First-principles data

Crystal & Space group & System & Theory & Result \\
\hline
Ga2PBi & R3m & (11-20) surface, 8.4 Å film & AM05 & EA 3.6 eV \\
GeSi2 & Cm & - & DFT (LDA) & calculated largest energy gap near the Fermi level 0.454 eV; calculated E_LUMO − E_HOMO 0.454 eV \\